BaSrTiHfO6 (I-4), -2% biaxial strain in the (110) plane; PET-MAD-S 1.6 (machine-learned potential); energy relative to the unstrained cell 12.94 meV/atom; mean in-plane stress, positive in tension -8.118 GPa
MgZnO2 (I41/amd), +0.5% uniaxial strain along [100]; DFT (PBEsol); lattice constant c 8.499 Å; density 5.281 g/cm³; mean distance to the nearest neighbour 2.098 Å; shortest distance from Zn to its first shell of neighbours 2.115 Å; longest distance from Zn to its first shell of neighbours 2.157 Å; mean transverse strain -0.154 %
B1 lead sulfide; GW (G₀W₀@PBE); calculated smallest direct gap 0.517 eV; vs experimental value: smallest direct gap 0.41 eV (rocksalt, 300 K)
CdZnSi4O10 (Amm2); PET-OMat-S (machine-learned potential); volume 10.4 Å³/atom
Hg2Th (P63/mmc), (10-10)-plane biaxial strain: -3.6%, cell clamped out of plane; DFT (PBEsol) (remark: without LO-TO splitting); top optical phonon 154 cm-1
RuHfSnPbO6 (F-43m); DFT (PBE); calculated band gap 0.00 eV
Sn4S7Se (Cm), ε_[001] = +2%, uniaxial; DFT (r2SCAN); mean electron mass 0.40 m_e
K3RbSeTe4 (Imm2); DFT (PBE); longest distance from Rb to its first shell of neighbours 3.764 Å
Ti2TaN3 (R32); PET-OMat-S (machine-learned potential); bulk modulus 278 GPa
NbMn2 (P63/mmc); DFT (PBEsol); net moment 0.22 μB/atom
Sn2Ag (P6/mmm), under an applied pressure of 2 GPa; DFT (PBE); density of states within about 0.2 eV of the Fermi level 0.414 states/eV per atom
ZrRuPb2O6 (I4/m); DFT (r2SCAN); density of states within about 0.2 eV of the Fermi level 0.272 states/eV per atom; spin polarisation near the Fermi level -100 %; largest spin moment on one atom 1.458 μB
wurtzite AlN (P63mc), +1.5% biaxial strain in the (0001) plane; DFT (PBE); static permittivity 9.0; vs experimental value: unstrained AlN (hexagonal, P63mc): static permittivity 8.5
Al4Ga3P2As5 (Cm); DFT (PBEsol); hole mass (harmonic mean over directions) 0.203 m_e
MgCaOS (P21/m), Pm ordered phase, 50% dissimilar pairs; MACE-MPA-0+D3(BJ) (machine-learned potential); energy relative to the R3m order -14.64 meV/atom
PbIn2ZrO6 (R32); DFT (r2SCAN); calculated smallest direct gap 2.526 eV